Q: What does RPBE against the same mixture relaxed again give for Sn4Nb6Hf4MgC8 (P2/m) (compare: mixture)?
A: The energy in RPBE above the mixture of its competing phases is 30 meV per atom.